Calculated properties

Task: estimate the AM05 result for PtNiAl2 (space group P4/mmm, No. 123) (remark: doubtful: it includes the strain energy of another functional's geometry).
Answer: energy relative to the Fm-3m phase 18.45 meV atom⁻¹

Task: estimate the RPA@r2SCAN result for HfGe (space group P6_3/mmc, No. 194) (started as wurtzite).
Answer: energy relative to the Fm-3m phase 368.6 meV atom⁻¹